DFT results

crystal & symmetry & method & ΔH$_{f}$ [eV per atom] \\
\hline
Ba1 Hg1 Na2 Te2 & P$\bar{3}$m1 & r2SCAN+rVV10 & -1.20 \\
Cl1 P1 Zn2 & I$\bar{4}$2d & r²SCAN & -0.68 \\
N4 Pt2 Zr5 & P$\bar{3}$m1 & r²SCAN & -1.56 \\
Al1 In2 S4 Tl1 & C2/c & r²SCAN & -0.82 \\